Simulation summary

H interstitial in amorphous In-Ga-Zn-O (In:Ga:Zn = 5:1:6), 162-atom sample no. 5; r²SCAN (remark: a learned potential made the glass; not checked against measurements); average site energy over all O sites, referenced to the lowest-energy configuration found, q = +1: 0.66 eV; σ(E) across all O sites at charge +1: 0.37 eV
lone Mo ad-atom on Pd(111); r2SCAN+rVV10 (remark: this method missed its lab check on metal adatoms; functionals disagree on its spin; the slab's magnetism may be an artefact); adsorption energy referenced to the isolated gas-phase atom (negative if bound): -3.509 eV
single-layer MoS2 with an amorphous SiO2 overlayer, mean line of the regular O atoms inside the amorphous SiO2 in a stack; PBEsol on HSE06+D3(BJ) geometries (remark: one small model of the interface); site-to-site standard deviation of the initial-state O 1s binding energy shift: 0.13 eV
thermal ALD of Ru on Ru(0001) from Ru(dmpd)2, then O3, doses: 10 Pa for 2 s then 100 Pa for 10 s, with 5 s purges, dmpd: 2,4-dimethylpentadienyl; a mean-field microkinetic model on rev-vdW-DF2 (worse than guessing on published processes) (remark: this model missed its lab check; the model has no sink for the precursor's carbon, so any that stays limits growth; self-limited growth); net areal density of Ru atoms added per cycle at 300 °C: 1.4 atoms/nm²; net areal density of Ru atoms added per cycle at 400 °C: 1.6 atoms/nm²